Task: estimate the DFT (r2SCAN) result for β-Ga<sub>2</sub>O<sub>3</sub> (space group C2/m) doped with 1.6×10²¹ cm⁻³ Si (4.17% substitution on the Ga sublattice) (periodic array of neutral dopants, site beside 4 O, at the undoped r2SCAN lattice, site symmetry m) (remark: not checked against measurements).
Answer: mean nearest-neighbor distance of Si 1.656 Å, shortest nearest-neighbor distance of Si 1.650 Å, longest nearest-neighbor distance of Si 1.661 Å, displacement of Si from the lattice site 0.02 Å, mean nearest-neighbor distance of the replaced atom in the undoped host 1.847 Å and mean linear lattice strain if the cell were freed 0.110 %